Within r2SCAN+rVV10, Sr6Au2Ga intermetallic [Fmmm] is found to have a 5d orbital population per Au atom (occupied states) of 9.9, a mean energy of the filled gold 5d states measured from the Fermi level of -4.59 eV, a 4s orbital population per Ga atom (occupied states) of 1.7, a mean energy of the filled gallium 4s states measured from the Fermi level of -5.67 eV, a 4p orbital population per Ga atom (occupied states) of 3.4 and a mean energy of the filled gallium 4p states measured from the Fermi level of -0.93 eV. Within r2SCAN+rVV10, Ba5P3 [C2/m] is found to have a 5p orbital population per Ba atom (occupied states) of 6.0, a mean energy of the filled barium 5p states measured from the Fermi level of -14.56 eV, a 3p orbital population per P atom (occupied states) of 4.9 and a mean energy of the filled phosphorus 3p states measured from the Fermi level of -2.37 eV. Within DFT (r2SCAN), ZrRhIrAl [F-43m] is found to have a 3p orbital population per Al atom (occupied states) of 2.2 and a mean energy of the filled aluminum 3p states measured from the Fermi level of -4.17 eV. Within r2SCAN+rVV10, CuC3N2H4Cl3 [P-1] is found to have a 3d orbital population per Cu atom (occupied states) of 9.4, a Cu 3d-band center vs. VBM (occupied states) of -1.93 eV, a 2p orbital population per C atom (occupied states) of 2.7, a C 2p-band center vs. VBM (occupied states) of -5.46 eV, a 2p orbital population per N atom (occupied states) of 3.1 and a N 2p-band center vs. VBM (occupied states) of -6.80 eV. Within r2SCAN+U, Mn2V3WP6O24 [P1] is found to have a 3p orbital population per P atom (occupied states) of 1.0, a P 3p-band center vs. VBM (occupied states) of -6.98 eV, a 2p orbital population per O atom (occupied states) of 5.0 and an O 2p-band center vs. VBM (occupied states) of -4.83 eV. Within r2SCAN+rVV10, the rubidium scandium zirconium telluride Rb2Sc2ZrTe6 [C2/m] is found to have a 5p orbital population per Te atom (occupied states) of 4.7 and a Te 5p-band center vs. VBM (occupied states) of -2.33 eV. Within DFT (r2SCAN), Cm2PoO2 [I4/mmm] is found to have a Cm 6d orbital occupancy per atom of 1.3, a centroid of the occupied Cm 6d PDOS (VBM set to zero) of -4.02 eV, a Cm 5f orbital occupancy per atom of 7.1, a centroid of the occupied Cm 5f PDOS (VBM set to zero) of -2.91 eV, a 6p orbital population per Po atom (occupied states) of 4.5 and a Po 6p-band center vs. VBM (occupied states) of -2.11 eV. SnC5ONH4SCl [P-1] was studied in r2SCAN+rVV10, where its 3p orbital population per S atom (occupied states) equals 4.2, its S 3p-band center vs. VBM (occupied states) equals -2.62 eV, its 3p orbital population per Cl atom (occupied states) equals 5.5 and its Cl 3p-band center vs. VBM (occupied states) equals -2.41 eV. Within r2SCAN+rVV10, SrSb2F10 [Cc] is found to have a 5s orbital population per Sb atom (occupied states) of 1.1, a Sb 5s-band center vs. VBM (occupied states) of -5.96 eV, a 5p orbital population per Sb atom (occupied states) of 1.0, a Sb 5p-band center vs. VBM (occupied states) of -4.61 eV, a 2p orbital population per F atom (occupied states) of 5.6 and a F 2p-band center vs. VBM (occupied states) of -3.49 eV. Cs3Pb2PaSe6 [C2/m] was studied in r2SCAN+rVV10, where its 5p orbital population per Cs atom (occupied states) equals 6.0, its Cs 5p-band center vs. VBM (occupied states) equals -8.41 eV, its 6s orbital population per Pb atom (occupied states) equals 1.9, its Pb 6s-band center vs. VBM (occupied states) equals -6.67 eV, its 6p orbital population per Pb atom (occupied states) equals 1.6 and its 6d orbital population per Pa atom (occupied states) equals 2.7. Within r2SCAN+rVV10, Cs2SbBr5 [I4mm] is found to have a 5p orbital population per Cs atom (occupied states) of 6.0, a Cs 5p-band center vs. VBM (occupied states) of -7.08 eV, a 5s orbital population per Sb atom (occupied states) of 1.9, a Sb 5s-band center vs. VBM (occupied states) of -7.66 eV, a 5p orbital population per Sb atom (occupied states) of 2.3 and a 4p orbital population per Br atom (occupied states) of 5.5. C14H14Cu2I2N4 [C2/c] was studied in r2SCAN+rVV10, where its 1s orbital population per H atom (occupied states) equals 0.6, its H 1s-band center vs. VBM (occupied states) equals -6.74 eV, its 5p orbital population per I atom (occupied states) equals 5.5 and its I 5p-band center vs. VBM (occupied states) equals -2.40 eV. Within DFT (r2SCAN), BaSr5Ag intermetallic [P21/m] is found to have a 5p orbital population per Ba atom (occupied states) of 6.0, a mean energy of the filled barium 5p states measured from the Fermi level of -14.60 eV, a 4d orbital population per Ag atom (occupied states) of 9.9 and a mean energy of the filled silver 4d states measured from the Fermi level of -4.92 eV. Within DFT (r2SCAN), PbSn(AsO4)2 [C2/m] is found to have a 2p orbital population per O atom (occupied states) of 5.0 and an O 2p-band center vs. VBM (occupied states) of -2.35 eV. Within DFT (r2SCAN), the barium iridium palladium germanide Ba2IrPdGe [P4/nmm] is found to have a 5p orbital population per Ba atom (occupied states) of 6.0, a mean energy of the filled barium 5p states measured from the Fermi level of -13.96 eV, a 5d orbital population per Ir atom (occupied states) of 8.2, a mean energy of the filled iridium 5d states measured from the Fermi level of -3.10 eV, a 4d orbital population per Pd atom (occupied states) of 9.7 and a mean energy of the filled palladium 4d states measured from the Fermi level of -2.85 eV. Within DFT (r2SCAN), La3PdGe2 [Pnma] is found to have a 5d orbital population per La atom (occupied states) of 2.0, a mean energy of the filled lanthanum 5d states measured from the Fermi level of -1.93 eV, a 4f orbital population per La atom (occupied states) of 0.2, a mean energy of the filled lanthanum 4f states measured from the Fermi level of -1.50 eV, a 4d orbital population per Pd atom (occupied states) of 9.2 and a mean energy of the filled palladium 4d states measured from the Fermi level of -3.58 eV.